Y substituting for Hf in monoclinic HfO2 [P2_1/c] (charge 0, spin 1/2, about C1 symmetry, nucleus: Hf with 7 O at 2.04 to 2.22 Å, 2.14 Å from the atom with the most spin, mean of 2 alike) was studied in PBEsol on HSE06 geometries (remark: a lower, rearranged state exists; the isotropic part lacks core polarization), where its isotropic hyperfine coupling constant of ¹⁷⁷Hf equals -12.1 MHz and its ¹⁷⁷Hf anisotropic hyperfine parameter b (A∥ = a + 2b) equals -0.34 MHz.